{"formula": "orthorhombic PtGe2 (platinum digermanide)", "sg": "Pnnm, orthorhombic", "case": "r2SCAN structure, axes c < a < b", "xc": "LAK", "ballistic conductance per unit area across the (111) plane [×10¹⁵ S/m²]": 0.414}
{"formula": "Zr6PtSb2", "sg": "P-62m", "case": "r2SCAN structure", "xc": "DFT-HSE06", "ballistic conductance per unit area across the (0001) plane [×10¹⁵ S/m²]": 0.728, "ballistic conductance per unit area across the (10-10) plane [×10¹⁵ S/m²]": 0.164, "ballistic conductance per unit area across the (11-20) plane [×10¹⁵ S/m²]": 0.165, "ballistic conductance per unit area across the (10-11) plane [×10¹⁵ S/m²]": 0.642}